Simulation summary

parallel-aligned GaSe homobilayer halfway along the AbbA BccB to AbbA CaaC switching pathway, sites lettered from the bottom, anions in capitals, in an applied vertical field D/ε0, positive upward, atoms held fixed / DFT-LDA (remark: not checked against measurements) / energy relative to AbbA BccB stacking at -2 V/nm 14.98 meV per unit cell / energy relative to AbbA BccB stacking at -1 V/nm 14.82 meV per unit cell / energy relative to AbbA BccB stacking at -0.4 V/nm 14.71 meV per unit cell / energy relative to AbbA BccB stacking at 0 V/nm 14.63 meV per unit cell / energy relative to AbbA BccB stacking at 0.4 V/nm 14.54 meV per unit cell / energy relative to AbbA BccB stacking at 1 V/nm 14.41 meV per unit cell